{"formula": "Sr3Zn", "sg": "P4/mmm", "xc": "GGA-PBEsol", "in-plane ρ0 × λ (⊥ c) [10⁻¹⁶ Ω m²]": 24.23, "product of resistivity and electron mean free path along the c direction [10⁻¹⁶ Ω m²]": 22.14}
{"formula": "InAl3AsSb3", "sg": "Cm", "case": "at 3 GPa", "xc": "QSGW", "computed min. direct gap [eV]": 1.534}
{"formula": "K2NiF4-type Ca2SiO4", "sg": "I4/mmm", "case": "+3% shear strain between [001] and [100]", "xc": "MACE-MPA-0 (machine-learned potential)", "strain energy [meV/atom]": 3.462, "shear stress [GPa]": 3.362}
{"formula": "NiTa2O6", "sg": "C2/m", "xc": "GGA-PBEsol", "average of the 4 shortest interatomic distances from the Ta site [Å]": 1.901}
{"formula": "LaLu2In3", "sg": "P4/mmm", "xc": "r²SCAN", "formation enthalpy [eV atom⁻¹]": -0.55}
{"formula": "CuHgInS3", "sg": "P1", "xc": "r2SCAN+D4", "volume per atom [Å³ per atom]": 22.5}
{"formula": "Lu2Si2O7", "sg": "C2/m", "case": "+3% biaxial strain in the (100) plane, other dimensions held", "xc": "PET-MAD-S 1.6 (machine-learned potential)", "strain energy [meV/atom]": 21.00, "average of the two in-plane principal stresses (tension taken as positive) [GPa]": 8.560}
{"formula": "InGa4Sb5", "sg": "I-4", "xc": "GGA-PBEsol", "volume per atom [Å³ per atom]": 29.7}
{"formula": "Na2SrSe2", "sg": "P-3m1", "xc": "WC", "computed E_gap [eV]": 2.38}
{"formula": "RbLiS", "sg": "P-6m2", "xc": "GGA-PBEsol", "min. optical phonon freq. at Γ (imag. as negative) [cm^-1]": 111.1, "directionally averaged lattice thermal conductivity κL at 300 K [W m-1 K-1]": 2.540, "phonon thermal conductivity perpendicular to the c-axis at 300 K [W m-1 K-1]": 2.923, "lattice thermal conductivity in the c direction at 300 K [W m-1 K-1]": 1.774, "isotopically pure lattice thermal conductivity κ_pure at 300 K, averaged over x, y and z [W m-1 K-1]": 2.599}
{"formula": "Na3TeF", "sg": "Pm-3m", "case": "-2.4% biaxial strain in the (001) plane, other dimensions held", "xc": "mBEEF", "strain energy [meV/atom]": 6.325, "average of the two in-plane principal stresses (tension taken as positive) [GPa]": -1.958}
{"formula": "SnZn3Se2Te2", "sg": "Amm2", "xc": "GGA-PBEsol", "remark": "doubtful", "orientationally averaged electronic relative permittivity εr,∞": 11.89, "mean long-wavelength refractive index": 3.448}
{"formula": "PtCoNi2Si2", "sg": "P4mm", "case": "on the lattice of PtPdNi2Si2", "xc": "rev-vdW-DF2", "density of states within about 0.2 eV of the Fermi energy [states/eV per atom]": 0.656, "spin polarization P close to the Fermi level [%]": -14.51, "maximum spin magnetic moment on a single atom [μ_B]": 0.115}
{"formula": "Lu3Sb2S", "sg": "P-3m1", "xc": "r2SCAN+SOC", "formation enthalpy [eV atom⁻¹]": -1.47}
{"formula": "InGaPSb", "sg": "P3m1", "case": "+4.5% shear strain between [0001] and [1-100]", "xc": "HISS", "computed min. direct gap [eV]": 0.913, "strain energy [meV/atom]": 5.162, "shear stress [GPa]": 1.371}
{"formula": "Au4AgSn3", "sg": "Pmm2", "case": "+2% uniaxial strain along [001]", "xc": "HSE", "density of states within about 0.2 eV of the Fermi energy [states/eV per atom]": 0.337, "strain energy [meV/atom]": 1.552, "uniaxial stress (tension positive) [GPa]": 1.048}